{"formula": "GeSi4C5", "sg": "I-4m2", "case": "+2.4% biaxial strain parallel to (001)", "xc": "DFT (LDA)", "CBM effective mass [m_e]": 0.34}
{"formula": "Al4GaAs5", "sg": "R3m", "xc": "DFT-PBEsol", "CBM effective mass [m_e]": 0.09}